Simulation summary

PBEsol predicts that Tl2TaSI5 (I4mm) has an enthalpy of formation of -0.7 eV/atom. PBEsol predicts that CrB-type nickel monoboride has an enthalpy of formation of -0.3 eV/atom. Measurements on NiB (Cmcm) find a formation enthalpy of -46.4 kJ/mol (orthorhombic, 298 K). r2SCAN gives BaO6Pd2Ra (P3m1) an enthalpy of formation of -1.6 eV/atom. r2SCAN+D3(BJ) gives AsBaRu (P4/nmm) an enthalpy of formation of -0.8 eV/atom. PET-OMat-S (machine-learned potential) predicts that CsZnSbBr6 (P312) has an enthalpy of formation of -1.1 eV/atom. AM05 gives SnGeSe3 (R-3) an enthalpy of formation of -0.2 eV/atom. r2SCAN gives Rh5Ti (Cmmm) an enthalpy of formation of -0.4 eV/atom. PET-OMat-S (machine-learned potential) predicts that C2N2Nb3W (Pmm2) has an enthalpy of formation of -0.5 eV/atom. AM05 gives InLaSe2 (Pmn21) an enthalpy of formation of -1.3 eV/atom. PBEsol gives Au5PZr (P4/mmm) an enthalpy of formation of -0.1 eV/atom. HSE06 predicts that N6Ti4VZr (R3) has an enthalpy of formation of -1.6 eV/atom. LDA gives ordered Na0.75Li0.25Br (Pm-3m) an enthalpy of formation of -1.8 eV/atom. WC predicts that Al2CaPt (R3m) (remark: doubtful: it includes the strain energy of another functional's geometry) has an enthalpy of formation of -0.8 eV/atom. LDA gives KAg2Cl3 (Immm) an enthalpy of formation of -1.0 eV/atom. PBEsol predicts that NNiZr3 (Cmcm) has an enthalpy of formation of -1.1 eV/atom. r2SCAN gives ZrTiPtS6 (P3m1) (remark: doubtful: it includes the strain energy of another functional's geometry) an enthalpy of formation of -1.3 eV/atom. r2SCAN gives Al3CuNiPt (Amm2) an enthalpy of formation of -0.5 eV/atom. LDA predicts that Cu2GaInS2Se2 (Fmm2) (remark: doubtful: it includes the strain energy of another functional's geometry) has an enthalpy of formation of -0.5 eV/atom. PET-MAD-S 1.6 (machine-learned potential) predicts that ordered In2Se2.5S0.5 (Pm) has an enthalpy of formation of -0.7 eV/atom. HSE06 predicts that Ca2Sn2SbP (P4mm) (remark: doubtful: it includes the strain energy of another functional's geometry) has an enthalpy of formation of -0.7 eV/atom. MACE-MPA-0 (machine-learned potential) predicts that Ag5Se (P-62m) has an enthalpy of formation of 0.0 eV/atom. WC predicts that C2Nb3Si2V (P3m1) (remark: doubtful: it includes the strain energy of another functional's geometry) has an enthalpy of formation of -0.6 eV/atom. HSE06 gives GeRu2O6 (P-31m) (remark: doubtful) an enthalpy of formation of -1.1 eV/atom. LDA gives AlGeSbSe (P3m1) an enthalpy of formation of -0.3 eV/atom.